## ordered BeGe0.5Si0.5N2 (I-4), temperature: 300, bands: hse06, carriers: holes, doping: 19
AMSET (r²SCAN's bands fitted to HSE06's, with spin-orbit coupling) results
1/τ_POP (holes, pure crystal, 300 K): 8.0 per ps
hole drift mobility μ computed using AMSET at a carrier density of 10¹⁹ cm⁻³ and 300 K: 40 cm²/(V s)
AMSET electrical conductivity at 300 K for a hole concentration of 10¹⁹ cm⁻³: 65 S/cm
Seebeck coefficient calculated with AMSET at 300 K and a hole concentration of 10¹⁹ cm⁻³: 399 uV/K
AMSET peak σS² along the most favorable axis divided by σS² along the least favorable axis at equal p-type doping and 300 K: 1.2